Simulation summary

crystal; space group; system; functional; volume [Å³/atom]
ordered Mg0.5Zn0.5O; P4/mmm; -1.6% uniaxial deformation along [110]; PET-OMAD-S+D3(BJ) (machine-learned potential); 9.3